C14H16N2O6 [P-1, #2] (P = 2 GPa) was studied in r2SCAN+D3(BJ) (remark: without LO-TO splitting), where its highest-frequency Γ mode without LO–TO splitting equals 3645 cm-1.
PdAu8 [I4/mmm, #139] was studied in MACE-MPA-0 (machine-learned potential) (remark: without LO-TO splitting), where its highest-frequency Γ mode without LO–TO splitting equals 133 cm-1.
Within SevenNet-l3i5 (machine-learned potential), MgGeH6 [R-3, #148] (remark: without LO-TO splitting) is found to have a highest-frequency Γ mode without LO–TO splitting of 1681 cm-1.
USn [Pm-3m] was studied in SevenNet-l3i5 (machine-learned potential) (remark: without LO-TO splitting), where its highest-frequency Γ mode without LO–TO splitting equals 140 cm-1.
NiPt4Ag3 [P3m1, #156] was studied in MACE-MPA-0 (machine-learned potential) (remark: without LO-TO splitting), where its highest-frequency Γ mode without LO–TO splitting equals 214 cm-1.
NiZnSi6N6 [Fm-3m] was studied in PET-OMat-S (machine-learned potential) (remark: without LO-TO splitting), where its highest-frequency Γ mode without LO–TO splitting equals 1239 cm-1.
Within PET-MAD-S 1.6+D3(BJ) (machine-learned potential), Bi6Se4S2Te3 [P-1, #2] (remark: without LO-TO splitting) is found to have a highest-frequency Γ mode without LO–TO splitting of 224 cm-1.
Within GGA-PBEsol, Ga2Al4AsP5 [P3m1, #156] (remark: without LO-TO splitting) is found to have a highest-frequency Γ mode without LO–TO splitting of 463 cm-1.